First-principles data

PBE with harmonic solubility and trapping run on H in W containing 8 ppm of vacancies at 475 °C finished: log10(KS,app [mol/(m³ Pa^½)]) = -2.96
PBE with harmonic solubility and trapping run on H in a dilute Al–Sc alloy (10000 ppm Sc) at 150 °C finished: log10(KS,app [mol/(m³ Pa^½)]) = -7.42
PBE with harmonic solubility and trapping run on H in a dilute W–Hf alloy (100 ppm Hf) at 285 °C finished: log10(KS,app [mol/(m³ Pa^½)]) = -9.28
PBE with harmonic solubility and trapping run on H in Rh with 10 ppm Cu at 145 °C and +0.7 GPa (remark: positive pressure is hydrostatic tension) finished: log10(KS,app [mol/(m³ Pa^½)]) = -2.87